First-principles data

| crystal | symmetry | experimental value | method | remark | theoretical band gap [eV] |
|---|---|---|---|---|---|
| tetragonal CuAuCdO | P4/nmm | - | r2SCAN meta-GGA | - | 0.0 |
| monoclinic Ba2ZnO3 | C2/c | - | HSE06 hybrid DFT | - | 4.4 |
| rhombohedral AlNb3O6 | R3m | - | r2SCAN meta-GGA | - | 0.0 |
| triclinic Ag2BiIO6 | P-1 | - | HSE06 hybrid DFT | - | 2.0 |
| orthorhombic MgRu2Te5 | Pca21 | - | r2SCAN+rVV10 | - | 0.7 |
| LBO (LiB3O5) | - | band gap 7.75 eV (298 K, direct) | GW (G0W0@r2SCAN) | - | 10.0 |
| triclinic MnWSiS6 | P-1 | - | r2SCAN+rVV10 | - | 0.3 |
| tetragonal Rb2Li10Ca7B48F12 | P4/mmm | - | HSE06 hybrid DFT | - | 0.4 |
| Rb2TlGaS4 | I-42m | - | r2SCAN meta-GGA | - | 2.1 |
| hexagonal Li25CaBi9 | P63/mcm | - | r2SCAN+rVV10 | - | 0.7 |
| monoclinic Hf3W6Si10O35 | C2 | - | r2SCAN+U | - | 3.4 |
| monoclinic Nd2ZrVO6 | P21/c | - | HSE06 hybrid DFT | 4f levels left out | 2.4 |